Calculated properties

Q: What does SevenNet-0 (machine-learned potential) give for In3GaS4 in Cmcm?
A: The lowest optical-branch frequency at the BZ center (negative for an imaginary mode) is -25.37 cm-1.

Task: estimate the GGA-PBEsol result for rhombohedral aluminum carbide in R-3m ([11-20] axis strained uniaxially by +2.4%).
Answer: lowest optical-branch frequency at the BZ center (negative for an imaginary mode) 166.6 cm-1, average lattice thermal conductivity at 300 K 21.38 W/m-K, lattice thermal conductivity perpendicular to the c axis at 300 K 21.61 W/m-K, c-axis component of the lattice thermal conductivity tensor at 300 K 20.94 W/m-K and directionally averaged lattice thermal conductivity at 300 K without isotope scattering 21.42 W/m-K

Task: estimate the MACE-MPA-0 (machine-learned potential) result for EuOH in R-3m.
Answer: lowest optical-branch frequency at the BZ center (negative for an imaginary mode) 94.84 cm-1

Q: What does r²SCAN+D3(BJ) give for LiVF6 in C2/m (+2.4% [001] uniaxial strain, lateral dimensions fixed)?
A: The lowest optical-branch frequency at the BZ center (negative for an imaginary mode) is -33.63 cm-1, the average high-frequency dielectric constant is 2.438 and the mean long-wavelength refractive index is 1.562.

Q: What does optB88-vdW give for Li3Zn in I4/mmm (at the lattice parameters of Pd3Zn)?
A: The lowest optical-branch frequency at the BZ center (negative for an imaginary mode) is 168.4 cm-1.

Task: estimate the HSE result for indium bismuthide in P4/nmm.
Answer: lowest optical-branch frequency at the BZ center (negative for an imaginary mode) 41.42 cm-1

Task: estimate the GGA-PBEsol result for Rb2CaThSe4 in P2/m.
Answer: lowest optical-branch frequency at the BZ center (negative for an imaginary mode) 55.48 cm-1, average high-frequency dielectric constant 5.122 and mean long-wavelength refractive index 2.263

Task: estimate the GGA-PBEsol result for BAl3SbAs3 in P3m1.
Answer: lowest optical-branch frequency at the BZ center (negative for an imaginary mode) 44.78 cm-1

Task: estimate the r²SCAN result for Ba3SrTa2O9 in P-3m1 ((10-10)-plane biaxial strain: +2.4%, cell clamped out of plane).
Answer: lowest optical-branch frequency at the BZ center (negative for an imaginary mode) -78.72 cm-1

Task: estimate the MACE-MPA-0 (machine-learned potential) result for SrPdP in I41md ([100] axis strained uniaxially by -0.5%).
Answer: lowest optical-branch frequency at the BZ center (negative for an imaginary mode) 80.93 cm-1

Task: estimate the HSE result for RbLiGa2S4 in I-4 (+3% biaxial strain in the (100) plane, other dimensions held).
Answer: lowest optical-branch frequency at the BZ center (negative for an imaginary mode) -86.49 cm-1

Q: What does r²SCAN give for Ag2Ga2S3Te in C2 ((010)-plane biaxial strain: +1.5%, cell clamped out of plane)?
A: The lowest optical-branch frequency at the BZ center (negative for an imaginary mode) is 29.17 cm-1.

Task: estimate the CHGNet 0.3.0 (machine-learned potential) result for TiS in P-6m2.
Answer: lowest optical-branch frequency at the BZ center (negative for an imaginary mode) 198.1 cm-1

Q: What does PET-OMAD-S+D3(BJ) (machine-learned potential) give for In2AlP2As in I-4m2?
A: The lowest optical-branch frequency at the BZ center (negative for an imaginary mode) is 51.37 cm-1, the average lattice thermal conductivity at 300 K is 16.24 W/m-K, the lattice thermal conductivity perpendicular to the c axis at 300 K is 18.78 W/m-K and the directionally averaged lattice thermal conductivity at 300 K without isotope scattering is 16.26 W/m-K.

Task: estimate the HSE12s result for PdLiIn2 in Fm-3m.
Answer: lowest optical-branch frequency at the BZ center (negative for an imaginary mode) 118.5 cm-1

Q: What does r²SCAN give for wurtzite beryllium oxide in P63mc?
A: The lowest optical-branch frequency at the BZ center (negative for an imaginary mode) is 338.3 cm-1, the average lattice thermal conductivity at 300 K is 354.4 W/m-K, the lattice thermal conductivity perpendicular to the c axis at 300 K is 358.1 W/m-K, the c-axis component of the lattice thermal conductivity tensor at 300 K is 347.1 W/m-K and the directionally averaged lattice thermal conductivity at 300 K without isotope scattering is 362.6 W/m-K.
Experiment gives BeO (P63mc) a thermal conductivity of 272 W/(m K) (300 K, 99.5% BeO), a thermal conductivity of 370 W/(m K) (bromellite, in the basal plane) and a thermal conductivity of 260 W/(m K) (wurtzite).

Task: estimate the GGA-PBEsol result for Sn5Ge4Si3 in Cm.
Answer: lowest optical-branch frequency at the BZ center (negative for an imaginary mode) 20.92 cm-1

Q: What does rVV10 give for Ge2SnS3Se3 in P3m1?
A: The lowest optical-branch frequency at the BZ center (negative for an imaginary mode) is 20.68 cm-1.

Task: estimate the GGA-PBEsol result for PtS in P42/mmc (+2.25% shear strain between [110] and [001]).
Answer: lowest optical-branch frequency at the BZ center (negative for an imaginary mode) 107.6 cm-1

Task: estimate the GGA-PBEsol result for Ir7Sn in Fm-3m.
Answer: lowest optical-branch frequency at the BZ center (negative for an imaginary mode) 90.21 cm-1, e-ph coupling constant 0.373 and mean free path l_e of conduction electrons at 300 K 7.431 nm

Task: estimate the HSE result for Ga5As4Sb in I-4m2.
Answer: lowest optical-branch frequency at the BZ center (negative for an imaginary mode) 54.39 cm-1

Task: estimate the GGA-PBEsol result for Ti2Mo3WC3 in P3m1.
Answer: lowest optical-branch frequency at the BZ center (negative for an imaginary mode) 62.40 cm-1, basal-plane ρ_e-ph at 300 K 21.86 micro-ohm cm, phonon resistivity ρ_ph parallel to c at T = 300 K 26.14 micro-ohm cm, e-ph coupling constant 0.345 and mean free path l_e of conduction electrons at 300 K 6.401 nm

Q: What does optB88-vdW give for CrB-type YGe (-3.6% [100] uniaxial strain, lateral dimensions fixed)?
A: The lowest optical-branch frequency at the BZ center (negative for an imaginary mode) is 94.72 cm-1.

Task: estimate the r²SCAN result for Ag2ZnPbTe4 in I-42m (P = 3 GPa).
Answer: lowest optical-branch frequency at the BZ center (negative for an imaginary mode) 22.19 cm-1

Q: What does MACE-MPA-0 (machine-learned potential) give for K3SeO4H in P-43m?
A: The lowest optical-branch frequency at the BZ center (negative for an imaginary mode) is 64.66 cm-1.

Q: What does GGA-PBEsol give for D022 vanadium trialuminide in I4/mmm ([100] axis strained uniaxially by +0.8%)?
A: The lowest optical-branch frequency at the BZ center (negative for an imaginary mode) is 220.3 cm-1.

Q: What does HSE give for Ga3AlN2P2 in P3m1 (remark: doubtful: differences from other cells or methods may come from unequal k-meshes, smearings or other settings)?
A: The lowest optical-branch frequency at the BZ center (negative for an imaginary mode) is 68.96 cm-1.

Q: What does HSE give for Li2Tl2STe3 in C2 (+1% (001) biaxial strain)?
A: The lowest optical-branch frequency at the BZ center (negative for an imaginary mode) is 42.70 cm-1.

Q: What does r²SCAN give for InHgBi2As2 in Pm?
A: The lowest optical-branch frequency at the BZ center (negative for an imaginary mode) is 41.06 cm-1.

Task: estimate the GGA-PBEsol result for MgHg4S4Se in R3m (-0.8% (0001) biaxial strain).
Answer: lowest optical-branch frequency at the BZ center (negative for an imaginary mode) 18.82 cm-1

Task: estimate the GGA-PBEsol result for Hf8Rh2AgAu in I4/mmm.
Answer: lowest optical-branch frequency at the BZ center (negative for an imaginary mode) 58.64 cm-1

Task: estimate the DFT-LDA result for orthorhombic SiS2 in Ibam (+3% uniaxial strain along [100], other dimensions held) (remark: doubtful: it relaxed to a cell whose proportions differ from the given one's by over 8%).
Answer: lowest optical-branch frequency at the BZ center (negative for an imaginary mode) 69.40 cm-1